{"compound": "SnNpK2Br8", "space_group": "P2/m, no. 10", "method": "HSE06", "computed band gap [eV]": 1.47}
{"compound": "BiSb3S6", "space_group": "P21/m", "system": "electrons", "method": "HSE06 + SOC", "Seebeck coefficient at 300 K (doping 1e+21 per cm³) [μV/K]": -21}
{"compound": "MnMoSc", "space_group": "Imma, no. 74", "method": "r2SCAN", "Curie Weiss temperature [K]": -630}
{"compound": "SnAuMg4", "space_group": "R-3m, no. 166", "system": "Au-197 Mossbauer data", "method": "r2SCAN", "quadrupole splitting (Au) [mm/s]": -0.47, "field gradient Vzz (Au) [×10²¹ V/m²]": -4.41, "field gradient's asymmetry (Au)": 0.00}
{"compound": "Ti6RhPd", "space_group": "Cmmm", "method": "r2SCAN", "remark": "With all its spins parallel, the crystal lies 13 meV per spin above this order in r2SCAN, which is far less than in the model. So its spins don't follow the model, and none of these values can be relied on", "Curie Weiss temperature [K]": -112}
{"compound": "Sn2La5Si", "space_group": "Pbam, no. 55", "method": "r2SCAN", "Curie temperature [K]": 270, "mean field temperature [K]": 378, "Curie Weiss temperature [K]": 378, "magnon bandwidth [meV]": 372, "spin wave stiffness [meV Å²]": 704, "exchange stiffness [pJ/m]": 2.8}
{"compound": "Pt6Co5Cr", "space_group": "Immm, no. 71", "method": "r2SCAN", "field gradient Vzz (Cr) [×10²¹ V/m²]": -1.78, "field gradient's asymmetry (Cr)": 0.04, "quadrupole coupling size (Cr) [MHz]": 6.46, "highest NQR line (Cr) [MHz]": 3.23}
{"compound": "PbRaSi2O6", "space_group": "Cmcm, no. 63", "system": "evaluated at temperature T = 300 K", "method": "r2SCAN", "median free path (heat carriers) [nm]": 3.2, "median lifetime (heat carriers) [ps]": 2.3}